Simulation summary

Within r2SCAN meta-GGA, kesterite Ag2ZnSiS4 is found to have a ρ of 4.37 g/cc, a ΔE vs. competing phases of -16 meV per atom and a cohesive energy of 3.58 eV/atom. Experiment gives Ag2ZnSiS4 (monoclinic, Pc) a density of 4.366 g/cm³ (calculated from X-ray cell).

Within r2SCAN+rVV10, orthorhombic Na3SbO (space group Cmc2_1) is found to have an E_f of -1.07 eV/atom.